Simulation summary

1. underdense amorphous InGaZnO4 of density 4.75 g/cm³, O atom (neighbours Ga at 1.96 Å (which has 5 O), In at 2.07 Å (5 O), In at 2.12 Å (4 O); H at 2.26 Å; 2.26 Å from the defect) at interstitial H (charge 0; as H on metal; nearest metals Zn at 1.8 Å, Zn at 1.8 Å, In at 2.7 Å, Ga at 2.9 Å and In at 3.1 Å): LAK on r2SCAN geometries (remark: a learned potential made the glass; the structure isn't a minimum in HSE06; this form is never the stable one in HSE06) spin-up minus spin-down s-electron count in the atomic PAW sphere 0.004 electrons, p-projected spin density integrated over the atomic PAW sphere 0.105 electrons